Computed values

Pb3STeSe [C2] was studied in TPSSh (remark: doubtful: it includes the strain energy of another functional's geometry), where its enthalpy of mixing ΔH_mix from the C2/m end members Pb3SSe2 and Pb3STe2 equals 10.69 meV per atom. Within HSE06, Pb6S2TeSe3 [C2] is found to have an enthalpy of mixing ΔH_mix from the C2/m end members Pb3SSe2 and Pb3STe2 of 6.426 meV per atom.